Simulation summary

amorphous Ga-Zn mixed oxide with a molar Ga-to-Zn ratio of 1:5, Zn atom (neighbours O at 1.94, 1.96 and 2.03 Å; H at 1.72 Å; nearest metal Zn at 2.67 Å; 1.72 Å from the defect) at an O vacancy holding one H (charge -1; as H on metal; the missing O was bonded to 4 Zn; nearest metals Zn at 1.4 Å, Zn at 1.6 Å, Zn at 1.8 Å, Zn at 2.2 Å and Zn at 3.6 Å) by LAK on r2SCAN geometries (remark: such values missed their lab check; a learned potential made the glass; metals trap two of the electrons, and in HSE06 such forms are almost never as stable as charge +1; the sign means little, as η is near 1) -> ⁶⁷Zn quadrupole coupling C_Q (eQV_zz/h) -23.0 MHz, EFG asymmetry parameter η 0.95
hydroxylated monoclinic ZrO2(-111) with 4.5×10¹⁴ cm⁻² bridging OH groups, reaction O-H* + SiMe3(NMe2) → O-SiMe3* + HNMe2 (first ligand exchange), periodic surface cell, 1.33 nm² by r2SCAN+rVV10 (remark: this method missed its lab check on barriers) -> barrier height referenced to the adsorbed state 0.55 eV, E_TS relative to separated reactants -0.33 eV, barrier for the back reaction of the adsorbed products 1.15 eV, E_a,overall incl. desorption (largest energy increase from any state to a later one) 0.55 eV
tetragonal La3V2N6 (I4/mmm), relaxed using the r2SCAN functional by LAK + Boltzmann transport with a constant relaxation time (remark: the same calculation in r2SCAN missed its lab check on Hall coefficients for a constant mean free path; so anisotropic that a polycrystal's value can lie far from the mean) -> normal Hall coefficient at 295 K (low field along a, negative for n-type conduction) -4.93 ×10⁻¹⁰ m³/C, low-field ordinary Hall coeff. (295 K, B ∥ c, n-type negative) -9.16 ×10⁻¹⁰ m³/C, orientation-averaged normal Hall coefficient at 295 K (low field, negative for n-type conduction) -6.34 ×10⁻¹⁰ m³/C
monolayer puckered SnS (free-standing) containing Ga_Sn by r2SCAN+rVV10 (remark: a lower bound, as the guest's own compounds aren't counted; not checked against measurements) -> uncharged-defect formation energy (Sn-rich, μ_Ga from solid Ga) 0.53 eV, uncharged-defect formation energy (S-rich, μ_Ga from solid Ga) -0.24 eV
gaseous ReO(OMe)⁻, doublet, anion of: methoxooxorhenium by ωB97X-D3(BJ) -> shortest central atom–ligand distance d(Re–O) 1.708 Å, largest Re–O separation between centre and ligand 1.889 Å, O–Re–O angle 177 °
hexagonal NbAu2 (P6/mmm) by LAK (remark: not checked against measurements; the lattice has imaginary phonons at 295 K in one or more functionals) -> A_FS (sum of spin-up and spin-down) 17.5 Å⁻², mean Fermi velocity v_F 7.86 ×10⁵ m/s, electronic density of states at the Fermi energy, N(E_F) 0.265 states/(eV atom)
amorphous InGaZnO4, Zn atom (bonded to 4 O; to 5 O without the defect; 2.42 Å from the defect) at an O vacancy holding one H (charge -1; as H on metal; the missing O was bonded to 1 In, 2 Ga and 1 Zn; nearest metals Ga at 1.8 Å, Ga at 2.1 Å, In at 2.3 Å, Zn at 2.4 Å and In at 3.7 Å) by DFT (r2SCAN) (remark: such values missed their lab check; a learned potential made the glass; metals trap two of the electrons, and in HSE06 such forms are almost never as stable as charge +1) -> ⁶⁷Zn quadrupole coupling C_Q (eQV_zz/h) 20.9 MHz, EFG asymmetry parameter η 0.38
TaP (I41md), free-standing 0.49 nm diameter [100] nanowire, 4 atoms per repeat, as Ta2P2 by DFT (r2SCAN) -> mean change in bond length after relaxation, relative to the as-cut structure -1.6 %, maximum internuclear distance across the wire 3.7 Å
gas-phase reaction SiMe3(NiPr2) → SiMe3 + NiPr2 by ωB97M-V//PBE0-D3(BJ) (remark: not checked against measurements) -> reaction enthalpy for bond cleavage at 298 K 392.1 kJ mol⁻¹, reaction free energy at 298 K and 1 bar 333 kJ mol⁻¹, reaction free energy at 500 K and 1 bar 292 kJ mol⁻¹, reaction free energy at 700 K and 1 bar 252 kJ mol⁻¹
the gas-phase dissociative electron attachment e⁻ + MoCl(CO) → MoCl⁻ + CO by CCSD(T)//ωB97X-D3(BJ) (remark: not checked against measurements; a ground state's spin is unsure) -> thermodynamic energy threshold E_thr at 0 K 0.18 eV
atomic F adsorbed on Ru/Si-terminated CsCl-type RuSi(110) by RPBE//rev-vdW-DF2 (remark: the same calculation in rev-vdW-DF2 missed its lab check on binding energies) -> free energy of adsorption with harmonic vibrational contributions at 200 °C and 10 Pa -3.30 eV, free energy of adsorption with harmonic vibrational contributions at 300 °C and 10 Pa -3.09 eV, free energy of adsorption with harmonic vibrational contributions at 400 °C and 10 Pa -2.89 eV
model SiOCH: methylated a-SiO2, 2.8 Si-CH3 nm⁻², 1.4 OH nm⁻², reaction Ru(tmm)(CO)3 → Ru(tmm)(CO)2* + CO (Ru(tmm)(CO)3 = tricarbonyl(trimethylenemethane)ruthenium) at a full inhibitor layer of butyl(dimethylamino)dimethylsilane (bound by SiMe2(nBu)(NMe2) + H* → SiC6H15* + C2H7N; 0.7 per nm²), simulation cell cross-section 1.45 nm² by rev-vdW-DF2//r2SCAN+rVV10 (remark: not checked against measurements; from a constrained structure, not a true saddle; one patch of a glass that a learned potential made; the slab may have a lower form) -> E_TS relative to the separated reactants 1.43 eV, surface reaction barrier starting from the adsorbed state 1.96 eV, change in transition-state energy on inhibition, inhibited minus uninhibited, most favourable site on each surface 0.22 eV
Si incorporated on an interfacial Ni lattice site in a commensurate NiAl(110)/Ru(0001) heterostructure, solute coverage 1 atom per 0.93 nm², 8:15 coincidence cell, 30° rotation, Ru strained -0.2% and -2.2% by DFT (PBEsol) (remark: the same calculation in r2SCAN missed its lab check; an idealized interface, with no sites tried inside the Ru; the conductor would break within itself first) -> Rice-Wang change in work of separation per solute atom, solute on the Ru fracture surface (negative if embrittling) 0.15 eV
Al(CH3CH(CH3)O)(N(CH3)2)2 adsorbed on Al-terminated Al3Ti(110) by optB88-vdW//rev-vdW-DF2 (remark: the same calculation in rev-vdW-DF2 missed its lab check) -> adsorption energy E_ads (negative = bound) -3.07 eV, formation energy (reference states: Al(s), CH4(g), H2O(g), NH3(g), H2(g)) 1.25 eV
single interstitial Na atom in a-WN, inserted into the largest voids, then relaxed, average over sites by DFT (r2SCAN) (remark: a learned potential made the glass) -> atoms-in-molecules (AIM) charge on Na in its relaxed site 0.83 e, Bader volume of Na at rest 6.8 Å³, μ(Na) at the equilibrium site 0.0 μ_B, d_NN of Na at its relaxed site 2.16 Å
polar o-Hf0.5Zr0.5O2 with 6.25% of the cations replaced by Si, unstressed, one Hf15Zr15Si2O64 SQS, uniform polarization inversion, SA-type oxygen displacement across the cation planes, Pbcm structure on the path by DFT (PBEsol) (remark: not checked against measurements) -> ferroelectric switching barrier 181.7 meV per formula unit, total energy change on polarization reversal with the dopant configuration frozen -2.0 meV per formula unit, ferroelectric polarization P_s along c, half of the total reversal 2P_s 80.0 μC/cm2
GaN(0001) with every outermost Ga singly capped (OH:H2O = 3:1), following OH → Br ligand exchange at 1.0 nm⁻², reaction OH(surface) + 1/2 Br2(g) → Br(surface) + 1/2 O2(g) + 1/2 H2(g), 1.05 nm^2 surface supercell by rev-vdW-DF2//r2SCAN+rVV10 (remark: not checked against measurements; the polar slab has an unscreened field; the starting surface has a lower form) -> ΔE_r averaged over coverage from 0 to this value 1.28 eV
gas-phase dissociation MgH(NHMe)⁻ → Mg(NHMe)⁻ + H by ωB97M-V//ωB97X-D3(BJ) (remark: not checked against measurements) -> 0 K dissociation energy 2.04 eV
CN/Mo5Si3(110) adlayer system with Si termination, cell cross-section 1.01 nm^2 by r2SCAN+rVV10//rev-vdW-DF2 (remark: not checked against measurements; the surface itself rearranges; at best metastable in rev-vdW-DF2; lies above a mixture of thinner and denser layers in rev-vdW-DF2) -> ΔE_f per adsorbate at θ = 11.9 nm⁻² (ref. CH4(g), NH3(g), H2(g)) 3.33 eV
amorphous In-Ga-Zn oxide (In:Ga:Zn = 3:1:1), Ga atom (neighbours O at 1.83, 1.86, 1.86, 1.93 and 2.15 Å; nearest metal Zn at 2.80 Å; 2.6 Å from the defect) at interstitial H (charge +1; as a hydroxyl; nearest metals Ga at 2.6 Å, In at 2.6 Å, In at 2.6 Å, In at 3.0 Å and Zn at 3.2 Å) by HSE06 on r2SCAN geometries (remark: such values missed their lab check; a learned potential made the glass) -> quadrupole interaction constant C_Q of the ⁷¹Ga nucleus -20.3 MHz, EFG asymmetry parameter η 0.55
solid ZrF4 (C2/c), etch reaction ZrF4(s) + 2 HCl(g) → ZrF2Cl2(g) + 2 HF(g) by r2SCAN+rVV10 -> overall reaction energy per atom removed 2.98 eV
NH2(ads) → NH(ads) + H(ads) on Ru(0001) with a preadsorbed NH density of 5.9 nm⁻², cell cross-section 1.02 nm^2 by harmonic transition-state theory on rev-vdW-DF2 (remark: this method missed its lab check on clean surfaces' barriers; the layer rearranges into a lower form than its reference; counts from the reactant's rearranged layer) -> lg(k_fwd/s⁻¹) at 200 °C 4.8, lg(k_fwd/s⁻¹) at 300 °C 6.3, lg(k_fwd/s⁻¹) at 400 °C 7.3
cubic Al (Fm-3m), (311)-oriented surface, 15.6 Å thick slab, relaxed (1×1) surface cell, cleaved between planes 1.20 Å apart, topmost Al atom by DFT (r2SCAN) -> z − z_bulk (z along the outward surface normal) -0.09 Å, magnitude of the lateral shift from the unrelaxed bulk position 0.03 Å, q_Bader -0.03 e, minimum Al-Al distance 2.751 Å
H-covered Si(111), reaction SiH4(g) + H* → SiH3* + H2(g) (exchange with a surface group; the molecule's Si atom gives one of its own H atoms to the leaving group, and takes the surface's) at a surface Si atom, 1.15 nm² cell by rev-vdW-DF2//r2SCAN+rVV10 (remark: not checked against measurements) -> barrier height referenced to the adsorbed state 2.25 eV, E_TS relative to separated reactants 2.11 eV, barrier for the back reaction of the adsorbed products 2.38 eV, E_a,overall incl. desorption (largest energy increase from any state to a later one) 2.25 eV
initially pristine α-Al2O3(0001) after substitution of 2 F for each of 2.9 O atoms per nm², 1.37 nm^2 surface supercell by HSE06//r2SCAN+rVV10 -> vacuum potential energy step change from the unmodified surface, relative to the deep-slab potential 0.97 eV
the aqueous cleavage of the Si-Sb bond of SiH2(OH)-SbH2 (a cluster model of antimony-doped silicon) by HF2⁻, 3 further explicit waters, etchant at 1 mol/L, associative path by r2SCAN-D4/SMD//B3LYP-D4 (remark: this method missed its lab check; the vibrations don't confirm a saddle) -> Gibbs free energy of the first transition state (Si-F bond formation) relative to the separated reactants at 25 °C 46.3 kJ mol⁻¹
gas-phase dissociative ionization e⁻ + GeMe3(OSiMe3) → GeMe3 + OSiMe3⁺ (rearranged) + 2 e⁻ by r2SCAN-D4//ωB97X-D3(BJ) (remark: not checked against measurements) -> thermodynamic energy threshold E_thr at 0 K 10.68 eV
Al3Ta-on-Al3Ta(110) thermal ALD (Al-terminated starting surface, TaI5 pulse, then Al(CH3)2Cl pulse, then H2 pulse), doses: 10 Pa for 2 s then 100 Pa for 10 s then 100 Pa for 10 s, with 5 s purges by a mean-field microkinetic model on optB88-vdW//rev-vdW-DF2 (worse than guessing on published processes) (remark: this model missed its lab check; growth from the precursor alone may be false; saturation is unsure, as dense layers rebuild the surface; no growth of Al3Ta, with solid TaC favoured; that may be false, as this functional puts deposition too far uphill; not yet steady) -> net growth per cycle (GPC) of Al at 100 °C -0.053 atoms/nm², net growth per cycle (GPC) of Ta at 100 °C 0.032 atoms/nm²
Al(C2H5)F2 adsorbate on the Al/Co-terminated CoAl(110) facet by r2SCAN+rVV10//rev-vdW-DF2 (remark: the same calculation in rev-vdW-DF2 missed its lab check on binding energies; the slab's lower magnetic state isn't used) -> free energy of adsorption with harmonic vibrational contributions at 200 °C and 10 Pa -0.57 eV, free energy of adsorption with harmonic vibrational contributions at 300 °C and 10 Pa -0.29 eV, free energy of adsorption with harmonic vibrational contributions at 400 °C and 10 Pa -0.01 eV
gas-phase dissociative ionization e⁻ + FeCp(SiH3)(CO)2 → FeCp(CO)2⁺ + SiH3 + 2 e⁻ by PBE0-D3(BJ)//ωB97X-D3(BJ) (remark: not checked against measurements; the double hybrid and the other functionals disagree) -> thermodynamic energy threshold E_thr at 0 K 9.40 eV
tetragonal Al3Hf (I4/mmm), antisite Hf on the Al sublattice, Wyckoff position 2b (Al), D0_22 phase by r2SCAN + dilute-defect thermodynamics (remark: not checked against measurements) -> effective defect formation energy in the stoichiometric compound at low temperature 0.97 eV
two-atom system of uncharged S and Ge in free space, sign convention: + for a positive Ge end, state: lowest found by scalar-relativistic r2SCAN -> dipole moment with the atoms 1.1 Å apart -0.93 D, dipole moment with the atoms 1.2 Å apart -1.03 D, dipole moment with the atoms 1.3 Å apart -0.93 D, dipole moment with the atoms 1.4 Å apart -0.68 D, dipole moment with the atoms 1.5 Å apart -0.33 D, dipole moment with the atoms 1.6 Å apart 0.10 D